Computed values

1. Zn-substituted wurtzite MgO (4 Zn replacing Mg, 16 formula units), single SQS, zero stress, space group P1: r2SCAN+rVV10 (remark: not checked against measurements; the wurtzite cell's phonons weren't tested) shortest unit-cell edge 3.463 Å, intermediate unit-cell length 3.466 Å, maximum lattice parameter 4.218 Å, volume per f.u. 21.93 Å3, maximum displacement from an ideal lattice site 0.49 Å
2. α-PbO2-type TiO2 with 1 C for Ti in 16 formula units, stress-free, space group P1: r2SCAN+rVV10 (remark: not checked against measurements; the α-PbO2-type cell's phonons weren't tested) shortest unit-cell edge 4.564 Å, intermediate unit-cell length 4.884 Å, maximum lattice parameter 5.484 Å, volume per f.u. 30.56 Å3, maximum displacement from an ideal lattice site 1.16 Å